Computed values

Calculations on the ligand transfer F* + SiCl3(CH3) → Cl* + SiFCl2(CH3), which hands Cl to a top Zn atom (originally bonded to 4 F and 1 O) on fluorinated ZnO(10-10) in the wurtzite structure, 11.9×10¹⁴ F/cm² (simulation cell with a 1.34 nm² cross-section parallel to the surface) with r²SCAN+rVV10 (remark: the surface is metastable, as it has a lower form) yield a r(Cl-Zn) at the TS, bond formed of 2.39 angstrom, a r(Si-F) at the TS, bond formed of 1.78 angstrom, a silicon-chlorine distance in the transition-state geometry, for the bond that breaks of 2.40 angstrom, a fluorine-zinc distance in the transition-state geometry, for the bond that breaks of 2.24 angstrom and a lower bound on the imaginary frequency of the transition state of 53 cm-1.